Calculations on Br5ClCs2Sn (I4mm, no. 107) with PBEsol (remark: doubtful) yield a direction-averaged hole mass mh (harmonic mean) of 1.088 m_0.
Calculations on ZnCu7 (Fm-3m) with HSE06 yield a calculated bandgap of 0.0 eV.
With GAM, we obtain for Cu2HgGeSe2Te2 (Amm2) (+1.2% uniaxial strain along [100]) an atomic volume of 29 Å^3/atom.
With PBEsol, we obtain for Ir7Sn (Fm-3m, no. 225) a density of states within about 0.2 eV of the Fermi energy of 0.798 states/eV per atom.